Computed values

r²SCAN ΔSCF on r²SCAN+rVV10 geometries run on (0001)-oriented α-Al2O3 with its surface hydroxylated to 15.3 bridging OH per nm², Al atom (in C2H6Al; bonded to 2 C, and to 2 O of the surface) of the adsorbed product of the step O-H* + AlMe3 → O-AlMe2* + CH4, 0.73 nm⁻² coverage (remark: its lab check passed, but had no case like this; its calibration, in a metal, may not carry over; the product may have lower forms) finished: aluminum 2p3/2 ionisation energy referred to the adsorbate-free surface's vacuum level after calibration against a single measured line = 76.86 eV
r²SCAN ΔSCF on r²SCAN+rVV10 geometries run on bare, unpassivated (110) RuAl, surface Al atom (bonded to 6 Ru and Al, and to F of the adsorbate; 0.1 Å above the adsorbate-free surface's top heavy atom) beside reacted WF6 (split into F4W (on Al and Ru) and 2 × F (on Al and Ru)), 1.00 nm⁻² coverage (remark: its lab check passed, but had no case like this; its calibration, in a metal, may not carry over; other products may be lower) finished: Al 2p3/2 core-level binding energy relative to E_F (calibrated against one experimental peak) = 72.45 eV
RPBE ΔSCF on r²SCAN+rVV10 geometries run on bare NiAl(110), surface Al atom (bonded to 6 Ni and 4 Al, and to O of the adsorbate; level with the adsorbate-free surface's top heavy atom; one of 2 alike) beside intact adsorbed OH, coverage 1.08 per nm² (remark: its lab check passed, but had no case like this; its calibration, in a metal, may not carry over) finished: Al 2p3/2 core-level binding energy relative to E_F (calibrated against one experimental peak) = 72.94 eV
r²SCAN ΔSCF on r²SCAN+rVV10 geometries run on bare, unpassivated (10-10) AlN, surface Al atom (bonded to 3 N, and to N of the adsorbate; 0.1 Å below the adsorbate-free surface's top heavy atom) beside intact adsorbed N2, 1.08 nm⁻² coverage (remark: its lab check passed, but had no case like this; its calibration, in a metal, may not carry over) finished: aluminum 2p3/2 ionisation energy referred to the adsorbate-free surface's vacuum level after calibration against a single measured line = 78.39 eV
PBEsol ΔSCF on r²SCAN+rVV10 geometries run on dehydrated a-SiO2 surface carrying free OH groups (1.4 per nm²) alongside strained, exposed Si atoms, Al atom (bonded to 2 C and Cl, and to O of the surface) of intact adsorbed AlMe2Cl, 0.69 nm⁻² coverage (remark: its lab check passed, but had no case like this; one small patch, and a learned potential made the glass; the surface is metastable, as it has a lower form; its calibration, in a metal, may not carry over; at best metastable, as a reacted form is lower) finished: aluminum 2p3/2 ionisation energy referred to the adsorbate-free surface's vacuum level after calibration against a single measured line = 79.64 eV